Calculated properties

Ge(100)-(2×1), with one Br on each dimer atom, etch step (*Ge)2(*GeBr)GeBr + H2O(g) + H2O(g) → (*Ge)2(*GeBr)Ge(OH) + HBr(g) + H2O(g) (H2O replacing Br, with a second H2O as the proton's relay), 1.28 nm² cell by HSE06-D3(BJ)//r2SCAN+rVV10 with a CCSD(T) cluster correction (remark: r2SCAN+rVV10 missed its lab check on barriers; the saddle may be that of another motion) → E(TS) − E(adsorbed reactants) 1.29 eV, barrier height relative to the separated reactants 0.46 eV, backward barrier from the surface-bound products 0.24 eV, overall activation energy (maximum energy rise from any state to any later state, desorption included) 1.61 eV
OH-covered SiO2 (101) surface (α-cristobalite model) with 4.9 (Si-O)3Si-OH groups per nm², etch step (*NH)3SiF + HF(g) + NH3(g) → (*NH)2SiF2 + *NH2 + NH3(g) (HF breaking the Si-N back bond, with NH3 as the proton's relay; NH in place of three of the site's O neighbours), in-plane supercell area: 1.63 nm2 by ωB97M-V//r2SCAN+rVV10 with a CCSD(T) cluster correction (remark: r2SCAN+rVV10 missed its lab check on barriers; a higher saddle may lie on the way; the saddle covers only a later part of the step; the saddle covers only part of the step) → forward activation barrier starting from the adsorbed reactant 0.89 eV, TS energy relative to separated reactants -0.40 eV, backward barrier from the adsorbed product state 0.62 eV, overall energy barrier, desorption included (largest energy rise from any state to any later state) 0.89 eV